Simulation summary

scalar-relativistic MP2 run on isolated Re⁰–Hg⁰ atom pair, lowest state identified, atoms colliding head-on, vs. initial relative kinetic energy (remark: not checked against measurements; lacks spin-orbit coupling, which matters here) finished: distance of closest approach at 1 eV = 2.413 Å, distance of closest approach at 3 eV = 2.163 Å, distance of closest approach at 100 eV = 1.275 Å
scalar-relativistic LDA run on isolated H⁰–Li⁰ atom pair, lowest state identified, atoms colliding head-on, vs. initial relative kinetic energy (remark: not checked against measurements) finished: distance of closest approach at 1 eV = 0.923 Å, distance of closest approach at 3 eV = 0.823 Å, distance of closest approach at 10 eV = 0.625 Å, distance of closest approach at 30 eV = 0.3897 Å, distance of closest approach at 100 eV = 0.1936 Å, distance of closest approach at 300 eV = 0.0947 Å
scalar-relativistic PBE0 run on isolated P⁰–V⁰ atom pair, lowest state identified, atoms colliding head-on, vs. initial relative kinetic energy (remark: not checked against measurements) finished: distance of closest approach at 1 eV = 1.631 Å, distance of closest approach at 3 eV = 1.553 Å, distance of closest approach at 10 eV = 1.391 Å, distance of closest approach at 30 eV = 1.165 Å, distance of closest approach at 100 eV = 0.915 Å, distance of closest approach at 300 eV = 0.687 Å
scalar-relativistic Hartree-Fock run on isolated Mo⁰–Ir⁰ atom pair, lowest state identified, atoms colliding head-on, vs. initial relative kinetic energy (remark: not checked against measurements) finished: distance of closest approach at 300 eV = 0.955 Å, distance of closest approach at 1000 eV = 0.724 Å, distance of closest approach at 3000 eV = 0.530 Å